AlN(0001) with 3/4 ML of F (1 ML = one per top-layer Al atom), surface Al atom (bonded to F and 3 N; 1.7 Å below the adsorbate-free surface's top heavy atom; one of 3 alike) beside intact adsorbed AlMe3, coverage 1.00 per nm² by r2SCAN ΔSCF on r2SCAN+rVV10 geometries (remark: its lab check passed, but had no case like this; the slab has an unscreened polarization field; the slab's own field lowers the top's lines by roughly 0.55 eV against the substrate's; its calibration, in a metal, may not carry over; a bond of the surface opens) → BE(Al 2p3/2) relative to E_vac of the surface prior to adsorption (single-line experimental calibration) 79.73 eV
OH-terminated amorphous Al₂O₃ (7.2 OH nm⁻²), surface Al atom (bonded to 5 O; 3.6 Å below the adsorbate-free surface's top heavy atom) beside intact adsorbed Ti(OiPr)4, coverage 0.45 per nm² by r2SCAN ΔSCF on r2SCAN+rVV10 geometries (remark: its lab check passed, but had no case like this; one small patch, and a learned potential made the glass; the surface is metastable, as it has a lower form; its calibration, in a metal, may not carry over; a bond of the surface opens) → BE(Al 2p3/2) relative to E_vac of the surface prior to adsorption (single-line experimental calibration) 79.31 eV
pristine Al(111), surface Al atom (bonded to 8 Al, and to Mo of the adsorbate; 0.1 Å below the adsorbate-free surface's top heavy atom) beside reacted MoF6 (split into F4Mo (on Al) and 2 × F (on Al)), coverage 0.91 per nm² by PBEsol ΔSCF on r2SCAN+rVV10 geometries (remark: its lab check passed, but had no case like this; other products may be lower) → EB(Al 2p3/2) (EF = 0, calibrated to one experimental line) 72.29 eV, Al 2p3/2 relative binding energy (substrate line set to zero) -0.35 eV